| crystal | case | theory | log₁₀(k_−1/s⁻¹), reverse step, per site with θ = 1 for each reacting adsorbate, T = 300 °C |
|---|---|---|---|
| CH<sub>3</sub>CH<sub>2</sub>OH* dissociation to CH<sub>2</sub>CH<sub>2</sub>OH* and H* on Rh(111) with 1.9 preadsorbed methylcyclopentadienyl groups per nm² | 1.57 nm² cell | harmonic transition-state theory on RPBE//rev-vdW-DF2 | 8.0 |